Calculated properties

Task: estimate the ωB97M-V//ωB97X-D3(BJ) result for the gas-phase dissociation GaMe2(nPr)⁺ → GaMe2⁺ + nPr (remark: not checked against measurements).
Answer: D(0 K) 0.89 eV

Q: What does ωB97M-V//ωB97X-D3(BJ) give for the gas-phase dissociation GaMeF⁺ → GaF + CH3⁺ (remark: not checked against measurements)?
A: The D(0 K) is 3.15 eV.

Task: estimate the ωB97M-V//ωB97X-D3(BJ) result for NiCl⁺ → Cl⁺ + Ni (gas phase) (remark: not checked against measurements; the double hybrid and the other functionals disagree).
Answer: D(0 K) 7.77 eV

Q: What does ωB97M-V//ωB97X-D3(BJ) give for the gas-phase dissociation Cu(dmap)⁺ → Cu + dmap⁺ (rearranged) (dmap: 1-dimethylamino-2-propoxo) (remark: not checked against measurements)?
A: The D(0 K) is 0.84 eV.